BP (space group Fm-3m) by PBE (remark: doubtful: it includes the strain energy of another functional's geometry) → relative energy vs. the sphalerite-type polymorph 1064 meV per atom
CdS (space group P63/mmc) by PBE → relative energy vs. the sphalerite-type polymorph 176.1 meV per atom
rocksalt AlAs by r2SCAN+D3(BJ) (remark: doubtful: it includes the strain energy of another functional's geometry) → relative energy vs. the sphalerite-type polymorph 330.1 meV per atom
SiC (space group P-6m2) by LDA (remark: doubtful: it includes the strain energy of another functional's geometry) → relative energy vs. the sphalerite-type polymorph 1281 meV per atom
ZnSe (space group P6_3/mmc) by PBE+D3(BJ) → relative energy vs. the sphalerite-type polymorph 248.6 meV per atom
wurtzite ZnTe (space group P63mc) by PET-MAD-S 1.6 (machine-learned potential) → relative energy vs. the sphalerite-type polymorph 7.00 meV per atom
GaP (space group I-4m2) by PBEsol (remark: doubtful: it includes the strain energy of another functional's geometry) → relative energy vs. the sphalerite-type polymorph 400.7 meV per atom
rocksalt GaAs (space group Fm-3m) by PBE (remark: doubtful: it includes the strain energy of another functional's geometry) → relative energy vs. the sphalerite-type polymorph 326.2 meV per atom